Calculated properties

Au3GaTe4 (space group I-42m) by r2SCAN meta-GGA => bulk modulus 59 GPa
rhombohedral SbAlO3 (space group R3m) by r2SCAN meta-GGA => volume 11.3 Å³ per atom
monoclinic ordered PtSn0.5Si0.5 (space group P2_1/m), lattice parameters set to Pt2GaSi values by DFT-LDA => density of states within about 0.2 eV of the Fermi level 0.282 states/eV per atom
In4As (space group P-3m1) by DFT-LDA => density of states within about 0.2 eV of the Fermi level 0.439 states/eV per atom